compound & symmetry & case & theory & remark & result & experimental value \\
\hline
VS2 & P63/mmc & on the lattice of NbS2 & rev-vdW-DF2 & - & magnetic moment 0.26 μB per atom & - \\
CsRbPtC2 & P3m1 & - & DFT-HSE06 & - & calculated band gap 1.94 eV & - \\
MoPd4 & R-3m & - & DFT-HSE06 & - & elastic constant C33 340.4 GPa; elastic constant C44 56.42 GPa; Poisson's ratio (Hill average) 0.394; longitudinal speed of sound in a polycrystal 4.726 km/s; transverse speed of sound in a polycrystal 1.976 km/s; elastic Debye temperature 270.5 K & - \\
ordered Cd$_{0.375}$Hg$_{0.625}$Se$_{0.5}$Te$_{0.5}$ & R3m & - & Stillinger-Weber (force field) & without LO-TO splitting & highest zone-center phonon 240 cm⁻¹ & - \\
AlBN2 & P3m1 & - & HSEsol & - & calculated smallest direct gap 3.314 eV & - \\
Mg$_9$Te$_2$SeC$_9$ & P-62m & - & DFT-HSE06 & - & calculated band gap 0.62 eV & - \\
Pd$_2$VTa$_5$ & P-4m2 & - & DFT-PBEsol & - & density of states within about 0.2 eV of the Fermi level 1.162 states/eV per atom; spin polarisation near the Fermi level 6.47 %; largest spin moment on one atom 0.205 μB & - \\
Ce$_2$NOCl & P3m1 & - & DFT-PBEsol & - & density 6.163 g/cm³; mean distance to the nearest neighbour 2.441 Å; lattice constant a 3.923 Å; lattice constant c 6.987 Å; mean distance from the Ce site to its 4 nearest neighbours 2.312 Å & - \\
MoVS$_2$Se$_2$ & R3m & -2.4% biaxial strain in the (0001) plane & PBEsol+DMFT & - & largest lasting moment of a d shell in the paramagnet 0.456 μB; largest instantaneous moment of a d shell 1.829 μB; mass enhancement of the quasiparticles 1.441 & - \\
alpha-oxygen & C2/m & at 3 GPa & DFT (LDA) & - & electron effective mass 1.80 electron masses & - \\
Sn$_4$AuNi$_2$ & R-3m & +3.6% biaxial strain in the (11-20) plane & DFT-r2SCAN & - & density of states within about 0.2 eV of the Fermi level 0.395 states/eV per atom; energy relative to the unstrained cell 23.93 meV/atom; mean in-plane stress, positive in tension 4.907 GPa & - \\
H$_6$VO$_3$F$_3$ & R3m & at 1.5 GPa & DFT-PBEsol & doubtful: the gap is so narrow that the bands may be inverted & hole mass (harmonic mean over directions) 5.476 m_e & - \\
Co$_2$Fe$_2$Mn$_3$ & Fmmm & - & DFT-r2SCAN & - & formation energy 0.07 eV per atom & - \\
MoN & Pnma & - & DFT-r2SCAN & - & lattice constant a 5.633 Å; lattice constant b 2.855 Å; lattice constant c 5.021 Å; density 9.043 g/cm³; mean distance to the nearest neighbour 2.152 Å; shortest distance from Mo to its first shell of neighbours 2.152 Å & MoN (hexagonal): density 9.18 g/cm³ (theoretical (full) density) \\
Al4PAsSb2 & Cm & -1.5% uniaxial strain along [001] & GW (G0W0 from r2SCAN) & - & calculated band gap 1.60 eV & - \\
A15 V$_3$Ge & Pm-3n & +3.6% shear strain between [110] and [001] & HISS & - & calculated band gap 0.00 eV & unstrained V3Ge (A15, Pm-3n): band gap 0 eV (a metal, no gap) \\
Ni$_5$PdIr & Imm2 & - & PBEsol+DMFT & - & largest lasting moment of a d shell in the paramagnet 0.364 μB; largest instantaneous moment of a d shell 1.065 μB; mass enhancement of the quasiparticles 2.089 & - \\
carbon tetraiodide & I-42m & - & LDA+SOC & doubtful & hole mass (harmonic mean over directions) 1.313 m_e & - \\
RuAu7 & Fm-3m & - & PET-OMat-S (machine-learned potential) & - & lowest optical phonon at the zone centre (negative if imaginary) 51.22 cm⁻¹ & - \\
CdZn3Se4 & P-4m2 & - & Stillinger-Weber (force field) & - & shear modulus (Hill average) 28.75 GPa; Young's modulus (Hill average) 74.66 GPa; elastic constant C11 111.1 GPa; elastic constant C12 34.98 GPa; elastic constant C13 43.67 GPa; elastic constant C33 89.49 GPa & - \\
AgNaO$_2$ & Pmmm & - & HSE12 & - & calculated band gap 2.37 eV & - \\
Ga$_3$Ru$_8$V$_4$Si & Pmmm & - & DFT-r2SCAN & - & volume 13.2 Å³ per atom & - \\
Ga$_2$Ti$_4$GeC & P-3m1 & - & DFT-HSE06 & - & calculated band gap 0.00 eV & - \\
Ga$_2$CdPtBa & I-4m2 & -0.75% uniaxial strain along [110] & DFT-r2SCAN & - & volume 23.1 Å³ per atom & - \\